* monoclinic ZrO2 (P21/c, monoclinic), defect pair of O-site C and a missing O atom, charge -1, spin 1/2, on the O site with 4 Zr at a mean 2.21 Å and the O site with 3 Zr at a mean 2.09 Å, about C1 symmetry, nucleus: Zr with 5 O at 2.11 to 2.20 Å and 1 C at 2.12 Å, 4.15 Å from the atom with the most spin: DD-PBE0 on HSE06 geometries (remark: not checked against measurements; the sign means little, as η is near 1) quadrupole interaction constant eQV_zz/h for zirconium-91 59.6 MHz